{"compound": "gas-phase reaction SiCl2(OiPr)2 → SiCl(OiPr)2 + Cl", "method": "a collision-limit estimate on ωB97M-V//PBE0-D3(BJ)", "remark": "not checked against measurements", "log10 of an upper bound on the high-pressure rate constant in s⁻¹ at 200 °C": -36.6, "log10 of an upper bound on the high-pressure rate constant in s⁻¹ at 300 °C": -27.0, "log10 of an upper bound on the high-pressure rate constant in s⁻¹ at 400 °C": -20.3}
{"compound": "gas-phase reaction GeCl3(hmds) → GeCl3 + hmds", "system": "hmds: bis(trimethylsilyl)amido", "method": "a collision-limit estimate on ωB97M(2)//PBE0-D3(BJ)", "remark": "not checked against measurements", "log10 of an upper bound on the high-pressure rate constant in s⁻¹ at 200 °C": -20.8, "log10 of an upper bound on the high-pressure rate constant in s⁻¹ at 300 °C": -13.5, "log10 of an upper bound on the high-pressure rate constant in s⁻¹ at 400 °C": -8.3}
{"compound": "gas-phase reaction Ni(CO)3(NCMe) → Ni(CO)3 + MeCN", "system": "NCMe: acetonitrile", "method": "a collision-limit estimate on PBE0-D3(BJ)", "remark": "not checked against measurements", "log10 of an upper bound on the high-pressure rate constant in s⁻¹ at 200 °C": 10.8, "log10 of an upper bound on the high-pressure rate constant in s⁻¹ at 300 °C": 11.9, "log10 of an upper bound on the high-pressure rate constant in s⁻¹ at 400 °C": 12.7}
{"compound": "the gas-phase reaction Al(SiCl3)Cl2 → AlCl2 + SiCl3", "method": "a collision-limit estimate on CCSD(T)//PBE0-D3(BJ)", "remark": "not checked against measurements", "log10 of an upper bound on the high-pressure rate constant in s⁻¹ at 200 °C": -14.1, "log10 of an upper bound on the high-pressure rate constant in s⁻¹ at 300 °C": -8.4, "log10 of an upper bound on the high-pressure rate constant in s⁻¹ at 400 °C": -4.4}
{"compound": "gas-phase reaction SnH3I → SnH3 + I", "method": "a collision-limit estimate on r²SCAN-D4//PBE0-D3(BJ)", "remark": "not checked against measurements", "log10 of an upper bound on the high-pressure rate constant in s⁻¹ at 200 °C": -12.8, "log10 of an upper bound on the high-pressure rate constant in s⁻¹ at 300 °C": -7.8, "log10 of an upper bound on the high-pressure rate constant in s⁻¹ at 400 °C": -4.3}
{"compound": "gas-phase reaction BMe2(NHMe) → BMe2 + NHMe", "method": "a collision-limit estimate on r²SCAN-D4//PBE0-D3(BJ)", "remark": "not checked against measurements", "log10 of an upper bound on the high-pressure rate constant in s⁻¹ at 200 °C": -36.2, "log10 of an upper bound on the high-pressure rate constant in s⁻¹ at 300 °C": -26.4, "log10 of an upper bound on the high-pressure rate constant in s⁻¹ at 400 °C": -19.5}
{"compound": "gas-phase reaction Zr(iPr)(NMe2)3 → Zr(NMe2)3 + iPr", "method": "a collision-limit estimate on ωB97M(2)//PBE0-D3(BJ)", "remark": "not checked against measurements", "log10 of an upper bound on the high-pressure rate constant in s⁻¹ at 200 °C": -10.2, "log10 of an upper bound on the high-pressure rate constant in s⁻¹ at 300 °C": -5.0, "log10 of an upper bound on the high-pressure rate constant in s⁻¹ at 400 °C": -1.4}
{"compound": "gas-phase reaction B(NMe2)2(OiPr) → B(NMe2)2 + OiPr", "method": "a collision-limit estimate on PBE0-D3(BJ)", "remark": "not checked against measurements", "log10 of an upper bound on the high-pressure rate constant in s⁻¹ at 200 °C": -35.8, "log10 of an upper bound on the high-pressure rate constant in s⁻¹ at 300 °C": -26.0, "log10 of an upper bound on the high-pressure rate constant in s⁻¹ at 400 °C": -19.1}
{"compound": "gas-phase reaction ReO3(NEt2) → ReO3 + NEt2", "method": "a collision-limit estimate on ωB97M(2)//PBE0-D3(BJ)", "remark": "not checked against measurements", "log10 of an upper bound on the high-pressure rate constant in s⁻¹ at 200 °C": -20.5, "log10 of an upper bound on the high-pressure rate constant in s⁻¹ at 300 °C": -13.6, "log10 of an upper bound on the high-pressure rate constant in s⁻¹ at 400 °C": -8.7}
{"compound": "gas-phase reaction Ta(NEt2)5 → Ta(NEt2)4 + NEt2", "method": "a collision-limit estimate on ωB97M-V//PBE0-D3(BJ)", "remark": "not checked against measurements", "log10 of an upper bound on the high-pressure rate constant in s⁻¹ at 200 °C": -5.5, "log10 of an upper bound on the high-pressure rate constant in s⁻¹ at 300 °C": -0.7, "log10 of an upper bound on the high-pressure rate constant in s⁻¹ at 400 °C": 2.6}
{"compound": "gas-phase reaction ZnCpMe → ZnMe + Cp", "method": "a collision-limit estimate on ωB97M(2)//PBE0-D3(BJ)", "remark": "not checked against measurements", "log10 of an upper bound on the high-pressure rate constant in s⁻¹ at 200 °C": -15.5, "log10 of an upper bound on the high-pressure rate constant in s⁻¹ at 300 °C": -9.3, "log10 of an upper bound on the high-pressure rate constant in s⁻¹ at 400 °C": -5.0}
{"compound": "the gas-phase reaction Al(CF3)Cl2 → AlCl2 + CF3", "method": "a collision-limit estimate on PBE0-D3(BJ)", "remark": "not checked against measurements", "log10 of an upper bound on the high-pressure rate constant in s⁻¹ at 200 °C": -14.1, "log10 of an upper bound on the high-pressure rate constant in s⁻¹ at 300 °C": -8.4, "log10 of an upper bound on the high-pressure rate constant in s⁻¹ at 400 °C": -4.5}
{"compound": "gas-phase reaction TiCp2Me2 → TiCp2Me + Me", "method": "a collision-limit estimate on ωB97M(2)//PBE0-D3(BJ)", "remark": "not checked against measurements", "log10 of an upper bound on the high-pressure rate constant in s⁻¹ at 200 °C": -1.6, "log10 of an upper bound on the high-pressure rate constant in s⁻¹ at 300 °C": 2.0, "log10 of an upper bound on the high-pressure rate constant in s⁻¹ at 400 °C": 4.5}
{"compound": "gas-phase reaction WCl2(NMe2)4 → WCl2(NMe2)3 + NMe2", "method": "a collision-limit estimate on ωB97M(2)//PBE0-D3(BJ)", "remark": "not checked against measurements", "log10 of an upper bound on the high-pressure rate constant in s⁻¹ at 200 °C": -2.8, "log10 of an upper bound on the high-pressure rate constant in s⁻¹ at 300 °C": 1.2, "log10 of an upper bound on the high-pressure rate constant in s⁻¹ at 400 °C": 3.9}
{"compound": "gas-phase reaction W(NH2)5 → W(NH2)4 + NH2", "method": "a collision-limit estimate on r²SCAN-D4//PBE0-D3(BJ)", "remark": "not checked against measurements; a ground state's spin is unsure", "log10 of an upper bound on the high-pressure rate constant in s⁻¹ at 200 °C": -20.1, "log10 of an upper bound on the high-pressure rate constant in s⁻¹ at 300 °C": -13.6, "log10 of an upper bound on the high-pressure rate constant in s⁻¹ at 400 °C": -9.0}
{"compound": "gas-phase reaction AgBr → Ag + Br", "method": "a collision-limit estimate on PBE0-D3(BJ)", "remark": "not checked against measurements", "log10 of an upper bound on the high-pressure rate constant in s⁻¹ at 200 °C": -15.2, "log10 of an upper bound on the high-pressure rate constant in s⁻¹ at 300 °C": -10.0, "log10 of an upper bound on the high-pressure rate constant in s⁻¹ at 400 °C": -6.4}